DFT results

Task: estimate the DFT (r2SCAN) result for ZrNbCu2Ge4 (P4mm).
Answer: EFG Vzz (Zr) 1.11 ×10²¹ V/m², ηQ(Zr) 0.00, Zr NQCC (absolute value) 4.71 MHz, highest nuclear quadrupole resonance frequency of zirconium 1.41 MHz, EFG Vzz (Nb) -3.50 ×10²¹ V/m² and ηQ(Nb) 0.00

Task: estimate the DFT (r2SCAN) result for La14ScAl (P4/mmm).
Answer: EFG Vzz (Sc) -0.51 ×10²¹ V/m², ηQ(Sc) 0.00, Sc NQCC (absolute value) 2.69 MHz, highest nuclear quadrupole resonance frequency of scandium 0.577 MHz and EFG Vzz (Al) -0.01 ×10²¹ V/m²